DFT results

formula & symmetry & method & bulk elastic modulus [GPa] \\
\hline
tetragonal Hf$_{17}$Te$_{18}$ & P4mm & r²SCAN+D3 & 50 \\
cubic Hf$_4$CN$_3$ & Pm$\bar{3}$m & DFT (r2SCAN) & 275 \\
orthorhombic BeGeAs$_2$ & Pna2$_1$ & DFT (r2SCAN) & 76 \\
tetragonal Ca$_2$Mg$_2$ZrSi$_3$O$_{12}$ & I4$_1$/acd & DFT (r2SCAN) & 163 \\
trigonal Zr$_{20}$Sb$_{12}$N$_3$I & P$\bar{3}$1m & DFT (r2SCAN) & 111 \\
triclinic KNb$_{13}$O$_{33}$ & P1 & DFT (r2SCAN) & 160 \\
orthorhombic ScGaSiO$_5$ & Pnma & DFT (r2SCAN) & 143 \\
tetragonal Ba$_3$CrO$_5$ & P4/mmm & DFT (r2SCAN) & 99 \\
CdZn3Be4Se8 & P-42m & DFT (r2SCAN) & 70 \\
orthorhombic PdSn$_3$O$_8$ & Cmmm & r²SCAN+rVV10 & 216 \\
tetragonal CaPb$_3$W$_4$O$_{16}$ & P$\bar{4}$ & DFT (r2SCAN) & 77 \\
rhombohedral Al$_4$V$_7$O$_{16}$ & R$\bar{3}$m & DFT (r2SCAN) & 193 \\
Ca3Ni3Au2 & R-3m & DFT (r2SCAN) & 73 \\
tetragonal Zr$_6$Os$_4$Hg$_3$ & I4/mmm & DFT (r2SCAN) & 136 \\
triclinic CrTi$_{23}$O$_{48}$ & P1 & r²SCAN+U & 196 \\
La3IrIn5 & P-62m & DFT (r2SCAN) & 65 \\
monoclinic YInS$_2$ & C2/m & r²SCAN+rVV10 & 42 \\
Cr6C5N & P-62m & DFT (r2SCAN) & 368 \\
monoclinic LaCeTiO$_5$ & P2$_1$/m & DFT (r2SCAN) & 118 \\
orthorhombic K$_3$TaO$_4$ & Pmn2$_1$ & DFT (r2SCAN) & 32 \\
tetragonal BaLaPt$_2$Si$_6$ & P4mm & DFT (r2SCAN) & 109 \\
rhombohedral Li$_2$Ti$_3$N$_4$ & R$\bar{3}$m & DFT (r2SCAN) & 177 \\
Ni2Ir3Zn3 & P4/mmm & DFT (r2SCAN) & 220 \\
Fe2Pd5Pt2 & C2/m & DFT (r2SCAN) & 198 \\
monoclinic HgAl$_2$SiO$_6$ & C2 & DFT (r2SCAN) & 141 \\
cubic LiTl$_8$YCu$_6$F$_{24}$ & Pm$\bar{3}$ & DFT (r2SCAN) & 59 \\
rhombohedral Sc$_2$NiCu$_3$ & R$\bar{3}$m & DFT (r2SCAN) & 127 \\
monoclinic Li$_4$BiInO$_6$ & P2/c & DFT (r2SCAN) & 97 \\
monoclinic Sn$_3$Ta$_7$O$_{20}$ & C2/c & DFT (r2SCAN) & 132 \\
monoclinic CuVO$_4$ & C2/c & r²SCAN+U & 14 \\
BaFeO2 & P4/mmm & DFT (r2SCAN) & 109 \\
Mg2Al & Fddd & DFT (r2SCAN) & 49 \\